crystal, method, remark, result
gallium arsenide (110)–zirconium monosilicide interface, r2SCAN with HSE06 band edges, this method failed a lab check: a barrier's change between two contacts on one III–V crystal; this method failed a lab check: a barrier's change between two nitrides or other such compounds on Si or Ge, electron injection barrier 0.75 eV; hole injection barrier 0.48 eV
stannite-type silver zinc tin sulfide (001) covered by tetragonal tantalum arsenide (001), r2SCAN+rVV10 with HSE06 band edges, this method failed a lab check: a barrier's change between two metals on one substrate, electron injection barrier 0.15 eV; hole injection barrier 1.17 eV
tin (100) in contact with hafnium germanate (001) (scheelite structure), r2SCAN+rVV10 with HSE06 band edges, -, electron injection barrier 1.47 eV
hexagonal boron nitride (0001) covered by cubic hafnium nitride (100), r2SCAN+rVV10 with HSE06 band edges, this method failed a lab check: a barrier's change between two metals on one substrate, electron injection barrier 0.73 eV; hole injection barrier 4.78 eV
"Hf5Si3 on Si(111), with segregated Ge", r2SCAN with HSE06 band edges, this method failed its lab check, electron injection barrier 0.43 eV; hole injection barrier 0.68 eV
diamond (111)–CaBi2 interface, r2SCAN with HSE06 band edges, this method failed its lab check, electron injection barrier 3.87 eV; hole injection barrier 1.42 eV
amorphous Zn0.6Zr0.4O1.4 on 4H-SiC, r2SCAN with hybrid band edges, a learned potential made the glass; this method failed a lab check: barrier for electrons, conduction-band offset ΔEc (Zn0.6Zr0.4O1.4 relative to 4H-SiC) -0.445 eV
tetragonal gold(I) iodide (001) covered by rhombohedral antimony (0001), r2SCAN+rVV10 with HSE06 band edges, this method failed a lab check: a barrier's change between two metals on one substrate, electron injection barrier 0.97 eV; hole injection barrier 1.13 eV